{"compound": "YCuC2", "space_group": "Amm2, #38", "method": "SCAN+rVV10", "calculated band gap [eV]": 0.0}
{"compound": "NbTiPd2Cu2Al2", "space_group": "P-4m2", "method": "WC", "N(E) within ~0.2 eV of EF [states/eV per atom]": 0.333}